DFT results

Compound, Space group, Case, Theory, Result
tetragonal Mg2Rh2Al, P4/mbm, -, r2SCAN+rVV10, electronic DOS in a window of about ±0.4 eV centered on the Fermi energy 0.258 states/eV per atom
MoTe2, P-6m2, "sheet, 4 layers", DFT (PBEsol), harmonic average of the effective mass of holes over crystal directions 0.659 m0